## Si(CH3)2(N(C(CH3)(NCH3))(CH3)) adsorbed on Co(0001)
rev-vdW-DF2 results
shortest adsorbate-to-substrate N–Co bond distance: 2.01 Å
shortest adsorbate-to-substrate Si–Co bond distance: 2.31 Å
length of the longest C-N bond within the adsorbed species: 1.48 Å
intramolecular C–C bond length of the adsorbed species: 1.50 Å
d(N–Si) in the adsorbate: 1.92 Å
d(Si–C) in the adsorbate: 1.91 Å